DFT results

We ran r2SCAN meta-GGA on Sc4ZrRh (P4/mmm) and found that its number of 3d electrons per scandium atom in filled states is 1.8, its barycentre of the filled part of the Sc 3d band referenced to the Fermi energy is -1.34 eV, its number of 4d electrons per zirconium atom in filled states is 3.3, its barycentre of the filled part of the Zr 4d band referenced to the Fermi energy is -1.13 eV, its number of 4d electrons per rhodium atom in filled states is 8.5 and its barycentre of the filled part of the Rh 4d band referenced to the Fermi energy is -2.98 eV. We ran r2SCAN meta-GGA on Zr₂S₃ (P-31c) and found that its number of 4d electrons per zirconium atom in filled states is 2.9, its number of 3p electrons per sulfur atom in filled states is 4.6 and its barycentre of the filled part of the S 3p band referenced to the Fermi energy is -4.41 eV. We ran r²SCAN+rVV10 on C20H32Cl2CuN4O12 (P-1) and found that its number of 2p electrons per carbon atom in filled states is 2.6, its occupied C 2p band center relative to the valence band maximum is -5.44 eV, its number of 2p electrons per oxygen atom in filled states is 4.9, its occupied O 2p band center relative to the valence band maximum is -4.41 eV, its number of 3p electrons per chlorine atom in filled states is 5.7 and its occupied Cl 3p band center relative to the valence band maximum is -1.82 eV. We ran r2SCAN meta-GGA on Sr2Zn3GaSn4 (P-4m2) and found that its number of 5s electrons per tin atom in filled states is 1.6, its barycentre of the filled part of the Sn 5s band referenced to the Fermi energy is -7.64 eV, its number of 5p electrons per tin atom in filled states is 3.5 and its barycentre of the filled part of the Sn 5p band referenced to the Fermi energy is -2.97 eV. When MgIn₂S₄ (Pnma) is calculated with r2SCAN meta-GGA, the number of 5s electrons per indium atom in filled states is 0.9, the occupied In 5s band center relative to the valence band maximum is -5.89 eV, the number of 5p electrons per indium atom in filled states is 1.5, the number of 3p electrons per sulfur atom in filled states is 4.9 and the occupied S 3p band center relative to the valence band maximum is -1.93 eV. When Ni₄InSb₁₂ (Im-3) is calculated with r2SCAN meta-GGA, the number of 3d electrons per nickel atom in filled states is 8.9, the barycentre of the filled part of the Ni 3d band referenced to the Fermi energy is -2.52 eV, the number of 5s electrons per indium atom in filled states is 1.7, the barycentre of the filled part of the In 5s band referenced to the Fermi energy is -4.41 eV, the number of 5p electrons per indium atom in filled states is 1.4 and the number of 5s electrons per antimony atom in filled states is 1.8. We ran r2SCAN meta-GGA on Zr2TiNiPd3As4 (Pm) and found that its number of 4d electrons per palladium atom in filled states is 9.2, its barycentre of the filled part of the Pd 4d band referenced to the Fermi energy is -3.89 eV, its number of 4s electrons per arsenic atom in filled states is 1.6, its barycentre of the filled part of the As 4s band referenced to the Fermi energy is -12.04 eV, its number of 4p electrons per arsenic atom in filled states is 3.8 and its barycentre of the filled part of the As 4p band referenced to the Fermi energy is -4.13 eV. We ran r2SCAN meta-GGA on Ca₆Cu₂Al (Immm) and found that its number of 3d electrons per copper atom in filled states is 9.9, its barycentre of the filled part of the Cu 3d band referenced to the Fermi energy is -3.00 eV, its number of 3p electrons per aluminum atom in filled states is 3.6 and its barycentre of the filled part of the Al 3p band referenced to the Fermi energy is -1.03 eV. When BaSr2In2 (P4/mbm) is calculated with r2SCAN meta-GGA, the number of 5p electrons per barium atom in filled states is 6.0, the barycentre of the filled part of the Ba 5p band referenced to the Fermi energy is -14.73 eV, the number of 5s electrons per indium atom in filled states is 1.6, the barycentre of the filled part of the In 5s band referenced to the Fermi energy is -5.10 eV, the number of 5p electrons per indium atom in filled states is 3.1 and the barycentre of the filled part of the In 5p band referenced to the Fermi energy is -1.09 eV. When LaYPd₂Ga₂ (P-3m1) is calculated with r2SCAN meta-GGA, the number of 5d electrons per lanthanum atom in filled states is 2.0, the barycentre of the filled part of the La 5d band referenced to the Fermi energy is -2.21 eV, the number of 4f electrons per lanthanum atom in filled states is 0.2, the barycentre of the filled part of the La 4f band referenced to the Fermi energy is -1.53 eV, the number of 4d electrons per yttrium atom in filled states is 2.0 and the barycentre of the filled part of the Y 4d band referenced to the Fermi energy is -2.55 eV. When VNiRuIr (Pmmm) is calculated with r2SCAN meta-GGA, the number of 5d electrons per iridium atom in filled states is 7.9 and the barycentre of the filled part of the Ir 5d band referenced to the Fermi energy is -3.82 eV. We ran r2SCAN meta-GGA on La₃CmO₇ (Cmcm) and found that its number of electrons in occupied 5f states per curium atom is 6.8, its centre of the filled Cm 5f band with respect to the valence band maximum is -2.54 eV, its number of 2p electrons per oxygen atom in filled states is 4.7 and its occupied O 2p band center relative to the valence band maximum is -2.52 eV.